{"compound": "Ba2MgMoO6", "space_group": "Fm-3m", "system": "gap: G0W0", "method": "the Bethe-Salpeter equation (on r²SCAN's bands)", "Bethe-Salpeter binding energy Eb of the first singlet exciton [eV]": 0.999, "E(first bright exciton) − E(S1) [meV]": 602, "E(first non-dark singlet) − E(S1) [meV]": 602, "total oscillator strength of the first bright excitonic transition [per nm³]": 1.23, "polarization-maximized oscillator strength of the lowest bright excitonic transition [per nm³]": 1.2, "exciton singlet–triplet splitting [meV]": 366.5}
{"compound": "La2ICl2", "space_group": "C2/m", "system": "gap: HSE06", "method": "the Bethe-Salpeter equation (on r²SCAN's bands)", "Bethe-Salpeter binding energy Eb of the first singlet exciton [eV]": 0.273, "E(first bright exciton) − E(S1) [meV]": 103, "total oscillator strength of the first bright excitonic transition [per nm³]": 0.22, "polarization-maximized oscillator strength of the lowest bright excitonic transition [per nm³]": 0.7, "exciton singlet–triplet splitting [meV]": 145.2}
{"compound": "KLaS2", "space_group": "R-3m", "system": "gap: HSE06", "method": "the Bethe-Salpeter equation (on r²SCAN's bands)", "Bethe-Salpeter binding energy Eb of the first singlet exciton [eV]": 0.547, "E(first bright exciton) − E(S1) [meV]": 0.000, "total oscillator strength of the first bright excitonic transition [per nm³]": 0.17, "polarization-maximized oscillator strength of the lowest bright excitonic transition [per nm³]": 0.3, "exciton singlet–triplet splitting [meV]": 135.5}
{"compound": "cristobalite-type BPO4", "space_group": "I-4", "system": "gap: G0W0", "method": "the Bethe-Salpeter equation (on r²SCAN's bands)", "Bethe-Salpeter binding energy Eb of the first singlet exciton [eV]": 1.386, "E(first bright exciton) − E(S1) [meV]": 676, "exciton singlet–triplet splitting [meV]": 457.4}